Computed values

Compound & Space group & Method & DOS within ~0.4 eV of E$_{F}$ [states/eV per atom] \\
\hline
triclinic Nb$_{2}$W$_{2}$CN$_{2}$ & P1 & r2SCAN+SOC & 0.316 \\